Simulation summary

Compound & Symmetry & Functional & States at the Fermi level [per eV per atom] \\
\hline
Nb2IrS6 & C2/m & r²SCAN+rVV10 & 0.16 \\